Computed values

compound & case & method & remark & result \\
\hline
gaseous RuOBr2⁻ & doublet, anion of: dibromooxoruthenium & PBE0-D3(BJ)//ωB97X-D3(BJ) & - & electronic spin-state splitting E$_{quartet}$ − E$_{doublet}$ 0.19 eV \\
amorphous In-Ga-Zn oxide (In:Ga:Zn = 1:1:2) & O atom (bonded to 1 In and 3 Zn; 2.96 Å from the defect) at interstitial H (charge -1; as H on metal; nearest metals Zn at 1.7 Å, Zn at 1.8 Å, Ga at 2.2 Å, Zn at 2.9 Å and Zn at 3.1 Å) & DFT (r2SCAN) & such values missed their lab check; a learned potential made the glass; usually not the lowest form at this charge; includes a lasting rearrangement of the glass & nuclear quadrupole coupling constant C_Q of ¹⁷O -1.66 MHz; η$_Q$ 0.61 \\
OH-terminated amorphous HfO$_2$ (6.7 OH nm⁻²) & surface O atom (bonded to H and 2 Hf, and to Hf of the adsorbate; donating an H bond to O; 2.5 Å below the adsorbate-free surface's top heavy atom) beside intact adsorbed HfF4, adsorption density 0.84 nm⁻² & HSE06 ΔSCF on r2SCAN+rVV10 geometries & its lab check passed, but had no case like this; one small patch, and a learned potential made the glass & O 1s core-level binding energy (CLBE, from the surface's pre-adsorption vacuum level, aligned to one measured peak) 535.72 eV; oxygen 1s core-electron binding energy shift (ΔCEBE) from the same level in the substrate 1.37 eV \\
the reaction RuF5* + Si* → RuF4* + SiF* on Ru(0001) & - & harmonic transition-state theory on optB88-vdW//rev-vdW-DF2 & the same calculation in rev-vdW-DF2 missed its lab check on barriers & log10(k$_f$/s⁻¹) at 200 °C, per site at unit coverages 8.6; log10(k$_f$/s⁻¹) at 300 °C, per site at unit coverages 9.4; log10(k$_f$/s⁻¹) at 400 °C, per site at unit coverages 10.0; log10 of the reverse rate constant in s⁻¹ at 300 °C, per site at unit coverages -6.0 \\
zinc blende SiGe & Cr in an interstitial position (Cr$_{\mathrm{i}}$), atomically ordered alloy, minimum-energy site along the migration pathway & DFT (r2SCAN) & a rival form or path lies close; not checked against measurements & relaxation volume (charge state +1, electron reservoir at the VBM) 10.9 Å³; relaxation volume in charge state +1 with the Fermi level at the conduction band minimum 8.1 Å³ \\
amorphous In-Ga-Zn oxide (In:Ga:Zn = 4:2:3) & O atom (bonded to 3 In and 1 Zn; to 2 In and 1 Zn without the defect; 2.99 Å from the defect) at an O vacancy (charge +2; the missing O was bonded to 1 In, 1 Ga and 2 Zn; nearest metals Zn at 2.1 Å, In at 2.5 Å, Ga at 2.6 Å, Zn at 2.7 Å and Zn at 3.5 Å) & DFT (r2SCAN) & not checked against measurements; a learned potential made the glass; includes a lasting rearrangement of the glass; without the cell's charged background, about 0.2 eV higher per unit of positive charge; with the core hole its sign may differ & O 1s XPS binding energy shift (initial-state approximation) referenced to the mean of all O sites in the defect-free film 0.31 eV; O 1s BE shift (initial state only, same atom, defective minus pristine) 0.66 eV \\
bare Cu(111) surface & reaction C2H5S* → C2H5* + S* at a full inhibitor layer of ethanethiol (bound by EtSH → C2H5S* + ½ H2; 6.1 per nm²), surface cell area 1.48 nm² & r2SCAN+rVV10 & this method missed its lab check on layers' densities and losses; the products may lie far above their lowest places & reaction energy to the adsorbed products 0.70 eV \\
amorphous In-Ga-Zn oxide (In:Ga:Zn = 1:3:2) & O atom (bonded to 1 In, 1 Ga and 2 Zn at 1.86 to 2.27 Å), defect-free, quenched sample 4 & HSE06 on r2SCAN geometries & such values missed their lab check; a learned potential made the glass & nuclear quadrupole coupling constant C_Q of ¹⁷O -2.72 MHz \\